{"formula": "Sc4TaP3N2", "sg": "Imm2", "xc": "r2SCAN", "remark": "doubtful: the cell and its end members may not have kept one structure", "mixing enthalpy with respect to Immm Sc4TaN5 and Immm Sc4TaP5 [meV/atom]": 265.0}